Simulation summary

compound & space group & case & theory & remark & result & experimental value \\
\hline
rhombohedral ScTi$_{2}$VO$_{6}$ & #146 & neutral Ti vacancy (site 2 of 2), supercell size: 40 atoms, reference: pure elements & DFT (PBEsol) & - & formation energy 2.40 eV & - \\
cubic Mn$_{2}$FeGe & #216 & - & DFT (PBEsol) & doubtful & formation energy -0.19 eV per atom & - \\
monoclinic Ca$_{4}$IrCu & #15 & (001) surface plane, 8.0 Å thick & HISS & - & work function 2.68 eV & - \\
tetragonal CaPb & #123 & - & PET-OMat-S (machine-learned potential) & - & formation energy -0.53 eV per atom & formation enthalpy = -119.7 kJ/mol, or -0.6203 eV/atom \\
Ga4TeSe3 & Pmn21 & neutral Ga vacancy (site 3 of 4), 32-atom cell, from the pure elements & SevenNet-0+D3(BJ) (machine-learned potential) & - & formation energy 1.89 eV & - \\
monoclinic ScIn$_{4}$GaN$_{6}$ & #8 & S incorporated on the N sublattice (site 5 of 6), 1/18 substitution & r2SCAN meta-GGA & - & theoretical widest gap near the Fermi level 0.921 eV; theoretical gap between filled and empty levels 0.000 eV & - \\
stannite copper cadmium tin selenide & - & Cr incorporated on the Sn sublattice, 1/4 substitution & HSE06 hybrid DFT & doubtful: it includes the strain energy of another functional's geometry & substitution energy 0.61 eV & - \\
Ti4Fe2As3 & Amm2 & - & DFT-LDA & doubtful: it includes the strain energy of another functional's geometry & formation energy -0.79 eV per atom & - \\
MgTaIr2 & P4/mmm & neutral Ta-on-Ir antisite, 32-atom cell & HSE06 hybrid DFT & - & density of states within about 0.4 eV of the Fermi level 0.417 states/eV per atom & - \\
tetragonal PtCu$_{3}$ & #139 & Pd incorporated on the Cu sublattice (site 2 of 2), 1/24 substitution & r2SCAN meta-GGA & - & substitution energy 0.17 eV & - \\
theta-tantalum mononitride & #187 & - & MS1 & - & density of states within about 0.4 eV of the Fermi level 0.043 states/eV per atom & - \\
tetragonal Sc$_{4}$AsSe$_{4}$ & #87 & (110) surface plane, 12.0 Å thick & DFT (PBEsol) & - & work function 3.91 eV & - \\
Ra2FeTaO6 & Fm-3m & N substituting for O, 1 in 24 & DFT (PBEsol) & not the ground state & net spin moment of the cell 19 μB; largest spin moment on one atom 3.906 μB & - \\
monoclinic Pt$_{7}$Ag$_{5}$ & #10 & (100) surface plane, 17.8 Å thick & PET-OMAD-S (machine-learned potential) & - & surface energy 1.78 J/m² & - \\
hexagonal Ti$_{4}$AuC$_{2}$Sb & #187 & (11$\bar{2}$0) surface plane, 7.8 Å thick & r2SCAN meta-GGA & - & work function 3.94 eV & - \\
CaAuAgIn & F-43m & (110) surface, 9.8 Å film & HSE06 hybrid DFT & doubtful: it includes the strain energy of another functional's geometry & surface energy 0.65 J/m² & - \\
Ta2Se3Te & P-6m2 & - & r2SCAN+D3(BJ) & - & density of states within about 0.4 eV of the Fermi level 0.698 states/eV per atom & - \\
orthorhombic SrNi$_{2}$Si & #59 & - & HSE06 hybrid DFT & - & density of states within about 0.2 eV of the Fermi level 0.253 states/eV per atom & - \\
monoclinic Ag$_{8}$Al$_{3}$ & #12 & neutral Al vacancy (next to 12 Ag), 33-atom supercell, Al-rich conditions & MS1 & doubtful: it includes the strain energy of another functional's geometry & formation energy 1.27 eV & - \\
GdFeO3-type YTiO$_{3}$ & - & - & PBEsol+DMFT & - & largest lasting moment of a d shell in the paramagnet 0.878 μB; largest instantaneous moment of a d shell 1.333 μB & - \\
orthorhombic HfRhCuZn & #22 & - & r2SCAN meta-GGA & - & lattice constant a 5.620 Å; lattice constant b 5.622 Å; lattice constant c 7.497 Å; density 11.51 g/cm³; mean distance to the nearest neighbour 2.732 Å; mean distance from Hf to its 12 nearest neighbours 2.758 Å & - \\
tetragonal MgAu$_{5}$Cu$_{4}$ & #123 & (110) surface plane, 9.0 Å thick & r2SCAN+SOC & doubtful & density of states within about 0.2 eV of the Fermi level 0.235 states/eV per atom & - \\
tetragonal Au$_{3}$Cu & #139 & (100) surface plane, 4.0 Å thick & DFT-LDA & - & density of states within about 0.2 eV of the Fermi level 0.350 states/eV per atom & - \\
AgGa2Se4 & P-42m & Au substituting for Ag, 1 in 4 & DFT-LDA & doubtful: it includes the strain energy of another functional's geometry & substitution energy 0.17 eV & - \\
monoclinic SnGeS$_{2}$Se$_{2}$ & #8 & 2D slab, 1L nanosheet & r2SCAN+D3(BJ) & doubtful & ionization energy 6.13 eV & - \\
monoclinic SnGeBi$_{4}$Se$_{8}$ & #8 & 2D slab, 1L nanosheet & vdW-DF2 & - & theoretical band gap 0.00 eV & - \\
rhombohedral Ge$_{2}$Si$_{5}$C$_{5}$Sn$_{2}$ & #160 & neutral Ge vacancy (site 1 of 2), supercell size: 42 atoms & HSE06 hybrid DFT & - & density of states within about 0.4 eV of the Fermi level 0.095 states/eV per atom & - \\
Pb6SbSnS8 & P1 & short dopant–dopant distance & r2SCAN meta-GGA & doubtful: it includes the strain energy of another functional's geometry & interaction energy of the pair (negative for attraction) 0.126 eV & - \\
Ba$_{2}$MgAu$_{6}$Al & - & (11$\bar{2}$0)-oriented slab, ~10 Å thick, indexed on the ordered crystal's axes & HSE06 hybrid DFT & - & density of states within about 0.2 eV of the Fermi level 0.338 states/eV per atom & - \\
monoclinic Hf$_{2}$PtSe$_{4}$Te$_{2}$ & #8 & 2D slab, 1L nanosheet & TASK & doubtful & electron affinity 4.36 eV & - \\
monoclinic ScCoTiSi$_{2}$ & #12 & Fe incorporated on the Co sublattice, 1/6 substitution & r2SCAN meta-GGA & - & density of states within about 0.4 eV of the Fermi level 0.580 states/eV per atom & - \\
Sr3Ca2Al5Sn & P-6m2 & neutral H interstitial, 33-atom cell, from the pure elements & PET-OMAD-S (machine-learned potential) & - & formation energy -0.43 eV & - \\